{"formula": "a regular As-As bond near the interface of Al2O3 on As-terminated In0.5Ga0.5As(001)", "case": "1.2 Å into the In0.5Ga0.5As from interface 1, the upper As-terminated (001) face of In0.5Ga0.5As against Al2O3, at a site bonded to 1 As + 1 Ga + 1 In", "xc": "r²SCAN", "remark": "one site in one model; shallow levels aren't counted", "stable charge state q for E_F anywhere in the In0.5Ga0.5As band gap [e]": 0.00}